DFT results

BN, recoiling N atom, hexagonal BN structure, bonded to 3 B, 192-atom cell at 0 K, at r2SCAN+rVV10's lattice, kicked along [0.76 -1 0.24 -0.22], 24° from pointing at a bonded neighbour, on a line that passes 0.6 Å from the B atom 1.3 Å ahead | r2SCAN molecular dynamics | farthest excursion of the struck atom (after a recoil of 35.7 eV): 3.03 Å